Compound & System & Theory & Remark & Initial-state ΔBE(O 1s) vs. the O mean in the defect-free film [eV] & O 1s binding energy shift without final-state effects, relative to the same atom in the absence of the defect [eV] \\
\hline
amorphous In-Ga oxide (In:Ga = 3:1) & O atom (bonded to 3 In and 1 Ga; to 2 In and 1 Ga without the defect; 3.97 Å from the defect) at interstitial H (charge -1; as H on metal; nearest metals In at 1.8 Å, Ga at 2.1 Å, In at 2.7 Å, In at 2.9 Å and In at 3.3 Å) & r2SCAN & not checked against measurements; a learned potential made the glass; usually not the lowest form at this charge; without the cell's charged background, about 0.2 eV higher per unit of positive charge; with the core hole its sign may differ & -0.28 & -0.24 \\